Simulation summary

BN (F-43m, no. 216), recoil event initiated on the nitrogen sublattice, bonded to 4 B, 184-atom cell at 0 K, kicked about 3° off [110], 33° from pointing at a bonded neighbour, on a line that passes 0.1 Å from the N atom 2.5 Å ahead, one trajectory after a recoil of 29.7 eV by r2SCAN molecular dynamics => number of B lattice sites left unoccupied 0.00, number of N lattice sites left unoccupied 1, final count of defect atoms (interstitials + shifted atoms + antisites) 2, like-atom replacement count 0.00, final distance of the primary recoil atom from its original lattice site 2.2 angstrom